At the HSE06 hybrid DFT level, a neutral Y interstitial (Y_i) in Y2Pt3CuGa4 (P-4m2, no. 115) (30-atom supercell, referenced to the pure elements) (remark: doubtful: it includes the strain energy of another functional's geometry) shows a formation energy of 1.54 eV.
According to r2SCAN+D3(BJ)+SOC, a neutral Pt-on-Sn antisite (Pt_Sn) in TiPt6Sn (P4/mmm, no. 123) (32-atom supercell, referenced to the pure elements) (remark: doubtful: it includes the strain energy of another functional's geometry) has a formation energy of 1.52 eV.
According to r2SCAN+rVV10, a neutral In interstitial in In3Al2N5 (Imm2) (30-atom cell, from the pure elements) has a formation energy of 7.71 eV.
According to PET-OMat-S (machine-learned potential), a neutral missing N atom (v_N) in Al3BN2P2 (P-4m2, no. 115) (64-atom supercell, referenced to the pure elements) has a formation energy of 4.43 eV.